First-principles data

tetragonal BiSn2Te2 (space group I4/mmm, #139) by DFT-r2SCAN => width of the hyperbolic range of photon energy 0.00 eV, chroma C* 2, lightness L* 89, redness a* 2, yellowness b* -1, share of sunlight that a flat surface absorbs 26 %
orthorhombic Ba5Ca3Nb9O27 (space group Cmm2, #35) by DFT-r2SCAN => width of the hyperbolic range of photon energy 0.00 eV, least plasma energy over polarisations 3.28 eV, ratio of the second-greatest to the greatest of the three principal plasma energies 0.98, mean ε2 of the transitions between bands from 800 to 2500 nm 1.6